Calculated properties

r2SCAN-L gives a neutral Pt-on-Au antisite in PtPd3Au2 [P4/mmm] (24-atom cell, from the pure elements) (remark: doubtful: it includes the strain energy of another functional's geometry) a formation energy E_f of 0.1 eV.